(010)-oriented Au₂Ag₂AsF surface [Fdd2], 3.6 Å film
functional: HSE
IP: 5.22 eV

Sc5CuZn4 [P4/mmm]
functional: PET-MAD-S 1.6 (machine-learned potential)
lowest zone-center optical phonon frequency (negative if imaginary): 59.89 cm^-1

Ti5Sn3 [P63/mcm], Al substituting for Sn, 1 in 12
functional: r²SCAN
cell length a: 8.015 angstrom
c: 5.409 angstrom
mean dopant-site bond length (CN = 11): 2.842 angstrom
atomic volume change ΔΩ/Ω0: -0.925 %

CoRuZrSc [F4̄3m]
functional: GGA-PBEsol
remark: without LO-TO splitting
highest phonon wavenumber at q = 0 (without LO–TO splitting): 258 cm^-1

GaIn₂BSb₄ [Pmm2], V_Ga⁰, 32-atom cell
functional: HSE
density of states N(E) averaged over approximately EF ± 0.4 eV: 0.283 states/eV per atom

HfS3 [P21/m], Ga substituting for Hf, 1 in 8
functional: rVV10
net μ_spin per cell: 1 μ_B
maximum local spin moment: 0.136 μ_B

zincblende MgSe, Cr_Mg, 12.5% Cr
functional: SCAN+rVV10
net μ_spin per cell: 4 μ_B
maximum local spin moment: 3.780 μ_B

Ga₄ZnBa₂Ge₃ [P4̄m2], V_Ga⁰ (site 2 of 3), 30-atom cell
functional: HSE
density of states N(E) averaged over approximately EF ± 0.4 eV: 0.245 states/eV per atom